Simulation summary

According to r²SCAN+rVV10, the (10-1) surface of HgSn3SbP (space group P21/m) (Hg termination above Sn and SnSb) has an outer atoms move out from slab middle (Hg) of 0.17 Å.

At the r²SCAN+U level, the (10-11) surface of La3MnGa5O14 (space group P321) (half a plane of Ga termination above 2 O, from the bulk band edges) shows an ionization energy of 6.2 eV.

At the DFT-HSE06 level, diffusion of interstitial Cu in SiGe (ordered zinc-blende, 1+ charge state) (remark: The lowest form's or the saddle's largest moves, in the smaller cell and then in HSE06, add up to over 0.8 Å, so HSE06's value is less sure) shows a migration barrier (in all three dimensions) of 0.16 eV.

According to DFT-HSE06, the Mg-F pair (Mg_Hf–F_O) in hafnium zirconate (space group Pc) (alloy with ordered site occupancy) (remark: shallow levels aren't counted) has a lowest stable charge of -1 e.